Task: estimate the rev-vdW-DF2 result for CH3CH2O adsorbed on Ru(0001) precovered with 1.3 PhEt per nm² (1.59 nm² cell, PhEt: ethylbenzene).
Answer: net Bader charge of the adsorbate -0.51 e, ΔΦ (after minus before adsorption) -0.24 eV and harmonic ν_max of the adsorbate 3003 cm-1

Q: What does HSE06 give for As_{O} in cubic scandium sesquioxide [Ia-3, no. 206]?
A: The minimum As–O interatomic distance in charge state +5 is 1.75 Å, the As displacement from the ideal lattice site, charge state +5 is 1.64 Å, the minimum As–O interatomic distance in charge state +4 is 1.76 Å, the As displacement from the ideal lattice site, charge state +4 is 1.75 Å, the minimum As–O interatomic distance in charge state +3 is 1.83 Å and the As displacement from the ideal lattice site, charge state +3 is 1.74 Å.